Calculated properties

CuAl5Se8 (F-43m) was studied in r2SCAN meta-GGA, where its E_form equals -0.91 eV per atom.

tetragonal Ag1 Ga1 S4 Zn2 (I-42m) was studied in HSE06 hybrid DFT, where its E_form equals -0.80 eV per atom.